Simulation summary

- potassium strontium magnesium oxide (KSr₇Mg₁₆O₂₄) (Cm, No. 8): PBE0 (remark: the magnetic order is undecided) max. atomic moment 0.72 μ_B, spontaneous magnetization 0.02 T
- cadmium zinc ruthenium selenide (Cd₃Zn₁₂RuSe₁₆) (I-42m, No. 121): DFT-r2SCAN (remark: the magnetic order is undecided) max. atomic moment 1.28 μ_B, spontaneous magnetization 0.03 T, FM stabilisation energy against the most favourable competing order -1 meV per magnetic atom